Computed values

orthorhombic Ca2Mn2CuNiAs4 [I212121]
functional: r2SCAN meta-GGA
mean distance from Mn to its 4 nearest neighbours: 2.484 Å